crystal  symmetry  functional  mean distance d$_{avg}$ of the 2 nearest atoms from the Ta site [Å]
C$_{4}$Si$_{3}$Ta  Cm  r2SCAN meta-GGA  2.396